With PET-MAD-S 1.6 (machine-learned potential), we obtain for PdGa3 (Cmcm) a lowest optical phonon at the zone centre (negative if imaginary) of 63.97 cm⁻¹.
With DFT-PBEsol, we obtain for Ru₃Mn(100) surface (Pmmn) (film thickness 8.3 Å) a net magnetic moment of 0.30 μB/atom.
Calculations on the point defect Hf_Ti (next to 7 Al and 7 Ti) in Al₂Ti₃ (R3̄m) (substituted fraction x = 1/21) with DFT-PBEsol yield a substitution energy of 0.19 eV.
Calculations on ZnNi₂Co₃Si₉ (C2) (dopant pair: middle) with DFT-r2SCAN yield a density of states within about 0.4 eV of the Fermi level of 0.321 states/eV per atom.
With BEEF-vdW, we obtain for Ru₂Mn₄Nb₅Hf (Imm2) (dopant pair: middle) (remark: doubtful: it includes the strain energy of another functional's geometry) an interaction energy of the pair (negative for attraction) of -0.237 eV.
Calculations on a (110) film of MgScAu2 (about 9 Å thick, with Zn for the outermost Au) with mBEEF yield a density of states within about 0.2 eV of the Fermi level of 0.647 states/eV per atom.
Calculations on a (101̄0)-oriented film of Pt₂CoO₆ (about 13 Å thick, orientation given in the ordered crystal's axes, with sulfur in place of the outermost oxygen) with DFT-r2SCAN yield a net magnetic moment of 0.41 μB/atom.
Calculations on a (101̄1)-oriented film of VB₂ (thickness ~8 Å, Ta replacing the outermost V atoms) with mBEEF yield a calculated band gap of 0.00 eV.